First-principles data

According to hybrid DFT (HSE06), the (100) surface of MgHf2Ni2 [P4/mbm] (14.4 Å film) (remark: doubtful: it includes the strain energy of another functional's geometry) has a surface energy γ of 2.0 J m-2.
At the PET-OMat-S+D3(BJ) (machine-learned potential) level, the (100) surface of CuInTe2 [Pmn21] (6.6 Å film) shows a surface energy γ of 0.5 J m-2.
At the hybrid DFT (HSE06) level, the (110) face of orthorhombic Fe4Ni5Pd [No. 47] (film thickness 4.1 Å) (remark: doubtful: it includes the strain energy of another functional's geometry) shows a surface energy γ of 1.8 J m-2.
At the r2SCAN+SOC level, the (100) surface of Pd4CuSn [C2/m] (9.0 Å film) (remark: doubtful: it includes the strain energy of another functional's geometry) shows a surface energy γ of 1.3 J m-2.
According to r2SCAN+D3(BJ), the (110) face of tetragonal PdPt4Ru [No. 123] (film thickness 3.9 Å) has a surface energy γ of 2.6 J m-2.
At the PET-MAD-S 1.6 (machine-learned potential) level, the (110) face of tetragonal InPd2Zr [No. 123] (film thickness 4.8 Å) shows a surface energy γ of 1.1 J m-2.
According to DFT (r2SCAN), the (110) face of cubic CoFeMnV [No. 216] (film thickness 6.0 Å) (remark: doubtful) has a surface energy γ of 2.5 J m-2.
According to DFT (PBEsol), the (010) face of monoclinic Ga2Sr2Zn [No. 12] (film thickness 4.7 Å) has a surface energy γ of 0.7 J m-2.
At the DFT (LDA) level, the (100) face of orthorhombic Al3Ti2Zn [No. 65] (film thickness 7.7 Å) (remark: doubtful: it includes the strain energy of another functional's geometry) shows a surface energy γ of 2.1 J m-2.
According to DFT (PBEsol), the (010) face of orthorhombic AsGa2Sb [No. 31] (film thickness 16.7 Å) has a surface energy γ of 0.6 J m-2.
According to MACE-MPA-0 (machine-learned potential), the (010) face of orthorhombic Al6CuRu3 [No. 38] (film thickness 4.3 Å) has a surface energy γ of 1.5 J m-2.
According to MS-PBEl, the (110) face of monoclinic Ba3Ga4Si2 [No. 12] (film thickness 16.2 Å) (remark: doubtful: it includes the strain energy of another functional's geometry) has a surface energy γ of 0.7 J m-2.
According to r2SCAN+D3(BJ), the (110) face of tetragonal Mg4Zn5Zr [No. 123] (film thickness 6.8 Å) (remark: doubtful: it includes the strain energy of another functional's geometry) has a surface energy γ of 1.3 J m-2.
At the r2SCAN+rVV10 level, the (110) surface of Hf6N5 [C2/m] (4.6 Å film) (remark: doubtful: it includes the strain energy of another functional's geometry) shows a surface energy γ of 2.6 J m-2.
According to r2SCAN+rVV10, the (001) face of monoclinic CoGeO3 (film thickness 7.4 Å) (remark: doubtful: it includes the strain energy of another functional's geometry) has a surface energy γ of 1.6 J m-2.
At the DFT (r2SCAN) level, the (100) face of orthorhombic MgS2SeZn2 [No. 44] (film thickness 7.8 Å) shows a surface energy γ of 0.5 J m-2.
According to r2SCAN+D3(BJ)-ATM, the (010) surface of SrCuInSe3 [P21/m] (8.1 Å film) has a surface energy γ of 0.6 J m-2.
According to DFT (PBEsol), the (110) face of tetragonal Ga5Ni4Ru [No. 123] (film thickness 6.2 Å) has a surface energy γ of 1.4 J m-2.
According to hybrid DFT (HSE06), the (001) face of monoclinic Au8Ga2Sc [No. 12] (film thickness 6.5 Å) (remark: doubtful: it includes the strain energy of another functional's geometry) has a surface energy γ of 0.8 J m-2.
According to DFT (PBEsol), the (11-20) surface of Hf2CSb [R-3m] (6.8 Å film) has a surface energy γ of 1.9 J m-2.
At the DFT (PBEsol) level, the (001) surface of HfNb2Mo8 [C2/m] (6.9 Å film) shows a surface energy γ of 3.3 J m-2.
According to DFT (PBEsol), the (0001) surface of Ru5Ni2 [R-3m] (14.8 Å film) has a surface energy γ of 3.0 J m-2.
At the DFT (r2SCAN) level, the (11-20) face of rhombohedral MgS3Te2Zn4 [No. 160] (film thickness 8.0 Å) shows a surface energy γ of 0.2 J m-2.
According to hybrid DFT (HSE06), the (100) face of tetragonal Au3InSb2 [No. 139] (film thickness 5.9 Å) (remark: doubtful: it includes the strain energy of another functional's geometry) has a surface energy γ of 0.6 J m-2.